Computed values

According to r2SCAN, a neutral Pt vacancy in intermetallic PtBi$_{2}$ (space group No. 164) (27-atom cell, Bi-rich) has a defect formation energy of 0.59 eV. At the PBEsol level, V7Sn (space group I4/mmm) shows a calculated band gap of 0.00 eV. According to PBEsol, CMo$_{2}$N$_{3}$Nb$_{2}$ (space group No. 10) has an elastic Debye temperature of 743.2 K. According to PBEsol, a (110)-oriented full-Heusler HfPd$_{2}$Sn surface (6.9 Å film) has a calculated band gap of 0.00 eV. At the PBEsol level, a (100)-oriented surface of palladium tin phosphide (Pd$_{2}$SnP) (space group No. 62) (13.8 Å film) shows a density of states within about 0.2 eV of the Fermi level of 0.400 states/eV per atom. At the r2SCAN level, a (110)-oriented intermetallic ScPtGaAl surface (space group No. 36) (11.5 Å film) shows a density of states within about 0.2 eV of the Fermi level of 0.496 states/eV per atom. At the r2SCAN level, Sb replacing Se in a sheet of I$_{2}$Mg$_{2}$Se (1 in 7) shows a net spin moment of the cell of 1 μB and a largest spin moment on one atom of 0.290 μB. According to PBEsol, iridium nickel germanide (IrNi$_{3}$Ge$_{2}$) (space group No. 26) has a density of states within about 0.4 eV of the Fermi level of 0.429 states/eV per atom.